PBEsol ΔSCF on r2SCAN+rVV10 geometries run on amorphous SiO2 surface with F at an areal density of 4.1 atoms/nm², surface O atom (bonded to Si, and to C of the adsorbate; 1.1 Å below the adsorbate-free surface's top heavy atom) beside reacted MeCHO (inserted into a surface Si-O bond), surface concentration Γ = 0.69 nm⁻² (remark: its lab check passed, but had no case like this; one small patch, and a learned potential made the glass; the surface is metastable, as it has a lower form; other products may be lower) finished: O 1s XPS binding energy referred to the vacuum level of the surface before adsorption and calibrated to a single measured peak = 538.55 eV, O 1s binding energy shift relative to the substrate peak = -0.23 eV
PBEsol ΔSCF on r2SCAN+rVV10 geometries run on bare Mo(110), O atom (bonded to 3 Mo of the surface) of reacted MeSO3H (split into CH3OS (on Mo), O (on Mo) and OH (on Mo)), coverage 0.89 per nm² (remark: its lab check passed, but had no case like this; other products may be lower) finished: O 1s core-level binding energy (CLBE, Fermi-level reference, aligned to one measured peak) = 530.42 eV